DFT results

Na6OS5 (P3, no. 143), +1% uniaxial deformation along [1-100] by MACE-MPA-0 (machine-learned potential) => E_strain 0.248 meV/atom, applied uniaxial stress (σ > 0 for tension) 0.352 GPa
anatase TiO2 (I41/amd) by DFT-PBEsol => relative energy vs. the Pbca polymorph -6.97 meV/atom
Ca2OS (P4/mmm, no. 123) by DFT-PBEsol => single-crystal elastic constant C13 32.03 GPa, single-crystal elastic constant C33 164.4 GPa, single-crystal elastic constant C44 44.74 GPa, Poisson's ratio (Voigt–Reuss–Hill average) 0.215, vL (polycrystal) 7.126 km/s, polycrystalline shear wave velocity 4.291 km/s
B8 BaO, [1-100] axis strained by -2.4%, remaining dimensions unchanged by vdW-DF (remark: doubtful) => CBM effective mass 0.54 m_0 [expt.: unstrained BaO (phase not stated): electron mass = 0.86 m_e (500 to 700 K, polaron, Hall mobility)]
AgInTe2 (R3m, no. 160) by DFT-PBE (remark: doubtful) => Fermi velocity averaged over the Fermi surface 3.269 10⁵ m/s
Ti2ZrMoGe4 (C2/m) by LDA (VWN) => calculated energy gap 0.00 eV
La2SSe2 (P-6m2, no. 187) by DFT-r2SCAN => atomic volume 34.9 Å3/atom
WGeSi (I4mm), +1.5% biaxial strain in the (001) plane by revPBE => near-Fermi-level density of states (DOS, window half-width ≈ 0.2 eV) 0.163 states/eV per atom, Fermi velocity averaged over the Fermi surface 4.573 10⁵ m/s, E_strain 8.492 meV/atom, average in-plane stress (tensile positive) 6.053 GPa
Ni3PdSi4 (Pm, no. 6), (100) in-plane biaxial strain of -1% by DFT-PBE (remark: doubtful) => E_strain 1.464 meV/atom
Co3Fe (Pm-3m, no. 221) by DFT-PBE => net magnetic moment μ 1.86 μ_B/atom
C5Nb4W (R-3m, no. 166), using the Zr4WC5 cell parameters by DFT-PBEsol => near-Fermi-level density of states (DOS, window half-width ≈ 0.2 eV) 0.491 states/eV per atom
C4HfSi3 (R3m, no. 160) by PET-OMAD-S+D3(BJ) (machine-learned potential) (remark: without LO-TO splitting) => highest-frequency Γ mode without LO–TO splitting 915 1/cm